Computed values

formula	space group	method	theoretical band gap [eV]
Au₃Pd₃Y	R3̄	r2SCAN	0.00